Calculated properties

r²SCAN predicts that CsHgInF₆ in Imma has a quadrupole coupling size (Hg) of 214 MHz and a highest NQR line (Hg) of 112 MHz.
r²SCAN gives TaNiPtCu in I4̄m2 a quadrupole coupling size (Cu) of 0.263 MHz and a highest NQR line (Cu) of 0.131 MHz.
r²SCAN gives Cs₃SrHg₂F₉ in P3̄m1 a quadrupole coupling size (Hg) of 4.06 MHz and a highest NQR line (Hg) of 2.03 MHz.
r²SCAN predicts that Nb2AuAl3 in P63/mmc has a quadrupole coupling size (Au) of 55.6 MHz and a highest NQR line (Au) of 27.8 MHz.